{"compound": "Nb1 O8 Rb3", "space_group": "I-42m, #121", "system": "negative charge carriers (e⁻)", "method": "HSE06 + SOC", "S at carrier concentration 1e+18 cm⁻³ and T = 600 K [μV/K]": -686, "S at carrier concentration 1e+19 cm⁻³ and T = 600 K [μV/K]": -487, "S at carrier concentration 1e+20 cm⁻³ and T = 600 K [μV/K]": -291, "S at carrier concentration 1e+21 cm⁻³ and T = 600 K [μV/K]": -107}
{"compound": "ordered ZnSe0.2S0.8", "space_group": "I-4m2, #119", "system": "valence-band holes", "method": "r²SCAN + SOC", "S at carrier concentration 1e+18 cm⁻³ and T = 900 K [μV/K]": 720, "S at carrier concentration 1e+19 cm⁻³ and T = 900 K [μV/K]": 523, "S at carrier concentration 1e+20 cm⁻³ and T = 900 K [μV/K]": 329, "S at carrier concentration 1e+21 cm⁻³ and T = 900 K [μV/K]": 156}
{"compound": "Al6 Hf6 N1", "space_group": "Fd-3m, #227", "method": "r²SCAN", "single-axis rms displacement u_rms (Hf, 0 K) [Å]": 0.029, "single-axis rms displacement u_rms (Al, 0 K) [Å]": 0.049, "single-axis rms displacement u_rms (N, 0 K) [Å]": 0.054}
{"compound": "C8H8CuN6O4", "space_group": "P21/c, #14", "system": "C 1s core level, reference: graphite, in space group 194", "method": "r²SCAN", "EB referred to the valence-band maximum (VBM) [eV]": 286.15, "ΔBE [eV]": 1.75, "initial-state component of the XPS chemical shift [eV]": 0.68, "core-hole screening contribution to the binding energy shift [eV]": 1.07}
{"compound": "SrAg2SnS4", "space_group": "I222", "method": "HSE06 + SOC", "S (undoped, 600 K) [μV/K]": -168, "S (undoped, 900 K) [μV/K]": -103}
{"compound": "Ba2MnO4", "space_group": "I4/mmm", "system": "at 600 K", "method": "r²SCAN+U", "lattice contribution to the thermal conductivity parallel to a [W/(m K)]": 3.7, "lattice thermal conductivity along [010] [W/(m K)]": 3.7, "κph ∥ c [W/(m K)]": 1.6}
{"compound": "Ag2CdSnS4", "space_group": "I-42m", "system": "holes", "method": "HSE06 + SOC", "S at carrier concentration 1e+18 cm⁻³ and T = 300 K [μV/K]": 550, "S at carrier concentration 1e+19 cm⁻³ and T = 300 K [μV/K]": 354, "S at carrier concentration 1e+20 cm⁻³ and T = 300 K [μV/K]": 174, "S at carrier concentration 1e+21 cm⁻³ and T = 300 K [μV/K]": 66}
{"compound": "spinel Lu2MgSe4", "method": "r²SCAN+rVV10 and r²SCAN", "effective longitudinal optical phonon frequency [meV]": 28}
{"compound": "O14 P4 Sn3", "space_group": "P21/c, #14", "system": "at T = 600 K", "method": "r²SCAN", "lattice thermal conductivity κL of an individual 100 nm crystallite along the a axis [W/(m K)]": 0.86, "lattice contribution to the thermal conductivity along b within one grain of size 100 nm [W/(m K)]": 0.79, "κL ∥ c (within one 100 nm grain) [W/(m K)]": 0.88}
{"compound": "6H-perovskite Ba3DyRu2O9", "method": "r²SCAN", "remark": "without LO-TO splitting", "maximum zone-center phonon frequency (no LO-TO splitting) [cm-1]": 797}
{"compound": "La1 Mn1 O4", "space_group": "P21/c, #14", "method": "r²SCAN+U", "mass-specific isochoric heat capacity at 298 K [J/(g K)]": 0.444}
{"compound": "Co3 F4 O2", "space_group": "P21/c, #14", "method": "r²SCAN+U", "max. phonon frequency [cm-1]": 772, "highest LO phonon frequency at Γ [cm-1]": 765, "arithmetic mean of the phonon frequencies [cm-1]": 314, "Debye temperature from the mean lattice vibrational frequency [K]": 602, "maximum phonon gap [cm-1]": 145, "vibrational zero-point energy [meV/atom]": 58.4}
{"compound": "In1 La1 Mg1 Se3", "space_group": "Cmcm, #63", "method": "r²SCAN+rVV10", "remark": "has imaginary modes; without LO-TO splitting", "maximum zone-center phonon frequency (no LO-TO splitting) [cm-1]": 335}
{"compound": "Sn1 Sr1 Zn1", "space_group": "P63/mmc, #194", "method": "PBEsol + SOC", "λep": 0.21, "share of the total EPC constant due to the three lowest-frequency phonon branches [%]": 33, "Tc [K]": 0.00, "anisotropic superconducting transition temperature [K]": 0.00, "electronic specific heat coefficient γ including electron-phonon enhancement [mJ/(K² mol of formula units)]": 1.7, "D(EF) including both spins [per eV per atom]": 0.20}
{"compound": "Er1 O6 Rh1 Sr3", "space_group": "R-3c, #167", "system": "at T = 300 K", "method": "r²SCAN", "lattice thermal conductivity κL of an individual 100 nm crystallite along the a axis [W/(m K)]": 3.1, "lattice contribution to the thermal conductivity along b within one grain of size 100 nm [W/(m K)]": 3.1, "κL ∥ c (within one 100 nm grain) [W/(m K)]": 5.5}
{"compound": "Ru4 Sn6 Y1", "space_group": "I-42m, #121", "method": "r²SCAN", "phonon energy at 50% accumulation of the 77 K electrical resistivity [meV]": 10}
{"compound": "Ba1 Ga1 Ge1 H1", "space_group": "P3m1, #156", "system": "valence-band holes", "method": "HSE06 + SOC", "S at carrier concentration 1e+18 cm⁻³ and T = 900 K [μV/K]": 442, "S at carrier concentration 1e+19 cm⁻³ and T = 900 K [μV/K]": 409, "S at carrier concentration 1e+20 cm⁻³ and T = 900 K [μV/K]": 237, "S at carrier concentration 1e+21 cm⁻³ and T = 900 K [μV/K]": 122}
{"compound": "In3 Rb1 S5", "space_group": "P2/m, #10", "system": "at T = 300 K", "method": "r²SCAN+rVV10", "median heat-carrier MFP [nm]": 3.5, "median speed of heat-carrying phonons [km/s]": 1.7, "median relaxation time τ of the heat carriers [ps]": 2.6}
{"compound": "Ca3 Mg1 Sn2", "space_group": "Ibam, #72", "method": "r²SCAN", "centroid of the Ca-projected phonon DOS [cm-1]": 146, "centroid of the Mg-projected phonon DOS [cm-1]": 188, "centroid of the Sn-projected phonon DOS [cm-1]": 95}
{"compound": "Mn1 Ni1 O6 Sm2", "space_group": "P21/c, #14", "system": "at T = 600 K", "method": "r²SCAN+U", "lattice contribution to the thermal conductivity parallel to a [W/(m K)]": 3.4, "lattice thermal conductivity along [010] [W/(m K)]": 3.0, "κph ∥ c [W/(m K)]": 3.7}
{"compound": "Bi4 O11 V2", "space_group": "P-1, #2", "system": "negative charge carriers (e⁻)", "method": "HSE06 + SOC", "S at carrier concentration 1e+18 cm⁻³ and T = 300 K [μV/K]": -541, "S at carrier concentration 1e+19 cm⁻³ and T = 300 K [μV/K]": -347, "S at carrier concentration 1e+20 cm⁻³ and T = 300 K [μV/K]": -186, "S at carrier concentration 1e+21 cm⁻³ and T = 300 K [μV/K]": -71}
{"compound": "SrAg2F8", "space_group": "I422", "system": "holes", "method": "HSE06 + SOC", "maximum PF/τ at room temperature [×10¹⁰ W/(m K² s)]": 8.3, "maximum PF/τ at 600 K [×10¹⁰ W/(m K² s)]": 19, "maximum PF/τ at 900 K [×10¹⁰ W/(m K² s)]": 22}
{"compound": "F6 Li1 Rh1", "space_group": "R-3, #148", "method": "r²SCAN", "remark": "without LO-TO splitting", "maximum zone-center phonon frequency (no LO-TO splitting) [cm-1]": 643}
{"compound": "Fe1 Mn5", "space_group": "Cmmm, #65", "method": "r²SCAN", "remark": "without LO-TO splitting", "maximum zone-center phonon frequency (no LO-TO splitting) [cm-1]": 273}